First-principles data

r²SCAN molecular dynamics gives the recoil ejection of H2O from the surface of initially clean a-HfO2 carrying 7.5 HCl per square nanometre (H2O given 0.671 eV along the outward surface normal as one unit, without covalent bonds to the substrate, O 0.14 Å beneath the top atom, 1.19 nm² cell, T = 0 K, one MD run) (remark: may be off, as the trajectory didn't conserve energy well; a learned potential made the glass) a max atomic displacement (slab atoms, at the time of H2O escape) of 0.34 Å.
r²SCAN on HSE06 geometries gives the N–Al complex (N_O–Al_Hf) in HfZrO4 (HZO) (space group Pc) (polar orthorhombic phase, Hf and Zr in alternate (001) planes, charge -1, spin 1/2, on the O site with 2 Hf and 1 Zr at a mean 2.11 Å, about C1 symmetry, nucleus: O with 1 Al at 1.99 Å, 1 Hf at 2.01 Å and 1 Zr at 2.14 Å, 2.64 Å from the atom with the most spin) (remark: this charge is never the stable one) a ∫(ρ↑ − ρ↓) dV over the atom's Voronoi cell of 0.028 electrons.
r²SCAN + Landauer transport predicts that Ta at the Σ9 (114)[1-10] symmetric tilt boundary in face-centred cubic Rh (substitutional at Rh site, 3.26 solute atoms/nm²) (remark: this method missed its lab check on pure metals' clean boundaries; may not be converged) has a change in specific resistance relative to the clean grain boundary of 0.139 fΩ m², an AR of 0.549 fΩ m², a mean electron reflection probability of 56.5 % and a ballistic Landauer conductance per unit area of 1.030 ×10¹⁵ S/m².
DFT (PBEsol) gives an uncharged 180° domain wall in a CuInP2S6-type monolayer of CuAlP2Se6 (started between two rows of mobile ions, two walls per 2 cells) (remark: not checked against measurements; the wall may be at a saddle, and functionals differ widely) a domain wall energy (negative if stripe domains are favored) of -12.55 meV/Å and a ratio of the peak polar displacement between domain walls to that of the monodomain layer of 1.16.